Calculated properties

CsHgAsCl6 (space group P312) by r2SCAN+rVV10 shifted to the HSE06 gap → optical absorption edge at 1 μm⁻¹ (direct transitions only) 4.08 eV, calculated energy difference ΔE (absorption onset minus band gap) 0.27 eV, optical absorption edge at 10 μm⁻¹ (direct transitions only) 4.67 eV, α_dir(589 nm) 0.00 per μm, ideal PCE at 0.5 μm absorber thickness (direct transitions only) 0.0 %
Rb3NaSe2O6 (space group No. 164) by r2SCAN shifted to the HSE06 gap → optical absorption edge at 1 μm⁻¹ (direct transitions only) 5.68 eV, calculated energy difference ΔE (absorption onset minus band gap) 0.18 eV, optical absorption edge at 10 μm⁻¹ (direct transitions only) 5.76 eV, α_dir(589 nm) 0.00 per μm, ideal PCE at 0.5 μm absorber thickness (direct transitions only) 0.0 %
C16H24Cl4CuN2 (space group No. 5) by r2SCAN+rVV10 shifted to the HSE06 gap → optical absorption edge at 1 μm⁻¹ (direct transitions only) 3.36 eV, calculated energy difference ΔE (absorption onset minus band gap) 0.40 eV, optical absorption edge at 10 μm⁻¹ (direct transitions only) 3.98 eV, α_dir(589 nm) 0.00 per μm, ideal PCE at 0.5 μm absorber thickness (direct transitions only) 1.3 %
NH4NaLi2(SO4)2 (space group C2) by r2SCAN shifted to the HSE06 gap → optical absorption edge at 1 μm⁻¹ (direct transitions only) 8.52 eV, calculated energy difference ΔE (absorption onset minus band gap) 1.35 eV, optical absorption edge at 10 μm⁻¹ (direct transitions only) 9.45 eV, α_dir(589 nm) 0.00 per μm, ideal PCE at 0.5 μm absorber thickness (direct transitions only) 0.0 %
Cs3CaCd2F9 (space group P-3m1) by r2SCAN shifted to the HSE06 gap → optical absorption edge at 1 μm⁻¹ (direct transitions only) 7.12 eV, calculated energy difference ΔE (absorption onset minus band gap) 0.55 eV, optical absorption edge at 10 μm⁻¹ (direct transitions only) 7.73 eV, α_dir(589 nm) 0.00 per μm, ideal PCE at 0.5 μm absorber thickness (direct transitions only) 0.0 %
C8H18N2S (space group No. 2) by r2SCAN+rVV10 shifted to the HSE06 gap → optical absorption edge at 1 μm⁻¹ (direct transitions only) 3.95 eV, calculated energy difference ΔE (absorption onset minus band gap) 0.06 eV, optical absorption edge at 10 μm⁻¹ (direct transitions only) 4.00 eV, α_dir(589 nm) 0.00 per μm, ideal PCE at 0.5 μm absorber thickness (direct transitions only) 0.1 %
C3H4BN2Cl3 (space group P-1) by r2SCAN+rVV10 shifted to the HSE06 gap → optical absorption edge at 1 μm⁻¹ (direct transitions only) 5.82 eV, calculated energy difference ΔE (absorption onset minus band gap) 0.13 eV, optical absorption edge at 10 μm⁻¹ (direct transitions only) 5.88 eV, α_dir(589 nm) 0.00 per μm, ideal PCE at 0.5 μm absorber thickness (direct transitions only) 0.0 %
TbLa2K3Se6 (space group No. 12) by r2SCAN+rVV10 shifted to the HSE06 gap (remark: 4f levels left out) → optical absorption edge at 1 μm⁻¹ (direct transitions only) 3.36 eV, calculated energy difference ΔE (absorption onset minus band gap) 0.46 eV, optical absorption edge at 10 μm⁻¹ (direct transitions only) 3.49 eV, α_dir(589 nm) 0.00 per μm, ideal PCE at 0.5 μm absorber thickness (direct transitions only) 1.7 %
Ag3I2F (space group No. 63) by r2SCAN+rVV10 shifted to the HSE06 gap → optical absorption edge at 1 μm⁻¹ (direct transitions only) 3.22 eV, calculated energy difference ΔE (absorption onset minus band gap) 0.59 eV, optical absorption edge at 10 μm⁻¹ (direct transitions only) 3.83 eV, α_dir(589 nm) 0.00 per μm, ideal PCE at 0.5 μm absorber thickness (direct transitions only) 2.1 %
C6H4F8N2P4 (space group No. 2) by r2SCAN+rVV10 shifted to the HSE06 gap → optical absorption edge at 1 μm⁻¹ (direct transitions only) 5.20 eV, calculated energy difference ΔE (absorption onset minus band gap) 0.05 eV, optical absorption edge at 10 μm⁻¹ (direct transitions only) 5.25 eV, α_dir(589 nm) 0.00 per μm, ideal PCE at 0.5 μm absorber thickness (direct transitions only) 0.0 %
TlRb2AsF6 (space group No. 146) by r2SCAN shifted to the HSE06 gap + spin-orbit coupling → optical absorption edge at 1 μm⁻¹ (direct transitions only) 5.14 eV, calculated energy difference ΔE (absorption onset minus band gap) 0.08 eV, optical absorption edge at 10 μm⁻¹ (direct transitions only) 5.45 eV, α_dir(589 nm) 0.00 per μm, ideal PCE at 0.5 μm absorber thickness (direct transitions only) 0.0 %
PuKRb2F6 (space group No. 14) by r2SCAN shifted to the HSE06 gap → optical absorption edge at 1 μm⁻¹ (direct transitions only) 5.94 eV, calculated energy difference ΔE (absorption onset minus band gap) 2.31 eV, optical absorption edge at 10 μm⁻¹ (direct transitions only) 6.17 eV, α_dir(589 nm) 0.00 per μm, ideal PCE at 0.5 μm absorber thickness (direct transitions only) 0.0 %
TaBiSr2O6 (space group No. 99) by r2SCAN shifted to the HSE06 gap → optical absorption edge at 1 μm⁻¹ (direct transitions only) 3.32 eV, calculated energy difference ΔE (absorption onset minus band gap) 0.29 eV, optical absorption edge at 10 μm⁻¹ (direct transitions only) 3.49 eV, α_dir(589 nm) 0.00 per μm, ideal PCE at 0.5 μm absorber thickness (direct transitions only) 1.9 %
Li3BS3 (space group No. 62) by r2SCAN shifted to the HSE06 gap → optical absorption edge at 1 μm⁻¹ (direct transitions only) 4.53 eV, calculated energy difference ΔE (absorption onset minus band gap) 0.40 eV, optical absorption edge at 10 μm⁻¹ (direct transitions only) 4.94 eV, α_dir(589 nm) 0.00 per μm, ideal PCE at 0.5 μm absorber thickness (direct transitions only) 0.0 %
C4H8Cl4O2Te (space group No. 63) by r2SCAN+rVV10 shifted to the HSE06 gap → optical absorption edge at 1 μm⁻¹ (direct transitions only) 3.77 eV, calculated energy difference ΔE (absorption onset minus band gap) 0.11 eV, optical absorption edge at 10 μm⁻¹ (direct transitions only) 4.13 eV, α_dir(589 nm) 0.00 per μm, ideal PCE at 0.5 μm absorber thickness (direct transitions only) 0.3 %
InCs4Br5 (space group No. 79) by r2SCAN+rVV10 shifted to the HSE06 gap → optical absorption edge at 1 μm⁻¹ (direct transitions only) 4.05 eV, calculated energy difference ΔE (absorption onset minus band gap) 0.04 eV, optical absorption edge at 10 μm⁻¹ (direct transitions only) 4.05 eV, α_dir(589 nm) 0.00 per μm, ideal PCE at 0.5 μm absorber thickness (direct transitions only) 0.0 %
C30H30CoF6N6O2 (space group No. 2) by r2SCAN+rVV10 shifted to the HSE06 gap → optical absorption edge at 1 μm⁻¹ (direct transitions only) 4.24 eV, calculated energy difference ΔE (absorption onset minus band gap) 0.68 eV, optical absorption edge at 10 μm⁻¹ (direct transitions only) 4.29 eV, α_dir(589 nm) 0.00 per μm, ideal PCE at 0.5 μm absorber thickness (direct transitions only) 0.1 %
RbAcTiS4 (space group P21/m) by r2SCAN+rVV10 shifted to the HSE06 gap → optical absorption edge at 1 μm⁻¹ (direct transitions only) 3.45 eV, calculated energy difference ΔE (absorption onset minus band gap) 0.22 eV, optical absorption edge at 10 μm⁻¹ (direct transitions only) 3.66 eV, α_dir(589 nm) 0.00 per μm, ideal PCE at 0.5 μm absorber thickness (direct transitions only) 1.4 %
Cs2VCl5F (space group I4mm) by r2SCAN+U+rVV10 shifted to the HSE06 gap → optical absorption edge at 1 μm⁻¹ (direct transitions only) 3.22 eV, calculated energy difference ΔE (absorption onset minus band gap) 0.44 eV, optical absorption edge at 10 μm⁻¹ (direct transitions only) 3.48 eV, α_dir(589 nm) 0.00 per μm, ideal PCE at 0.5 μm absorber thickness (direct transitions only) 2.6 %
C13H15Cl4NO4 (space group P21) by r2SCAN+rVV10 shifted to the HSE06 gap → optical absorption edge at 1 μm⁻¹ (direct transitions only) 4.65 eV, calculated energy difference ΔE (absorption onset minus band gap) 0.04 eV, optical absorption edge at 10 μm⁻¹ (direct transitions only) 4.65 eV, α_dir(589 nm) 0.00 per μm, ideal PCE at 0.5 μm absorber thickness (direct transitions only) 0.0 %
VGaF6 (space group No. 148) by r2SCAN+U shifted to the HSE06 gap → optical absorption edge at 1 μm⁻¹ (direct transitions only) 3.81 eV, calculated energy difference ΔE (absorption onset minus band gap) 0.07 eV, optical absorption edge at 10 μm⁻¹ (direct transitions only) 7.17 eV, α_dir(589 nm) 0.00 per μm, ideal PCE at 0.5 μm absorber thickness (direct transitions only) 0.1 %
PdMn2Cs4F12 (space group No. 141) by r2SCAN+U shifted to the HSE06 gap → optical absorption edge at 1 μm⁻¹ (direct transitions only) 3.64 eV, calculated energy difference ΔE (absorption onset minus band gap) 0.07 eV, optical absorption edge at 10 μm⁻¹ (direct transitions only) 4.17 eV, α_dir(589 nm) 0.00 per μm, ideal PCE at 0.5 μm absorber thickness (direct transitions only) 0.7 %
BaSc2O(BO3)2 (space group R32) by r2SCAN shifted to the HSE06 gap → optical absorption edge at 1 μm⁻¹ (direct transitions only) 6.42 eV, calculated energy difference ΔE (absorption onset minus band gap) 0.71 eV, optical absorption edge at 10 μm⁻¹ (direct transitions only) 7.05 eV, α_dir(589 nm) 0.00 per μm, ideal PCE at 0.5 μm absorber thickness (direct transitions only) 0.0 %
TaN3H9F5 (space group No. 14) by r2SCAN+rVV10 shifted to the HSE06 gap → optical absorption edge at 1 μm⁻¹ (direct transitions only) 6.80 eV, calculated energy difference ΔE (absorption onset minus band gap) 0.07 eV, optical absorption edge at 10 μm⁻¹ (direct transitions only) 8.32 eV, α_dir(589 nm) 0.00 per μm, ideal PCE at 0.5 μm absorber thickness (direct transitions only) 0.0 %